Calculations on a Zn atom (bonded to 4 O; 3.83 Å from the defect) at interstitial H (charge -1; as H on metal; nearest metals Ga at 1.6 Å, In at 2.6 Å, Zn at 2.7 Å, In at 3.4 Å and Ga at 3.6 Å) in amorphous InGaZnO4 of low density (4.75 g/cm³) with r²SCAN (remark: such values missed their lab check; a learned potential made the glass; usually not the lowest form at this charge) yield a QCC C_Q for Zn-67 of 23.7 MHz and a quadrupolar asymmetry of 0.40.